Simulation summary

[LC-ωPBE] TlNO₃ in R3m: calculated smallest direct gap = 9.806 eV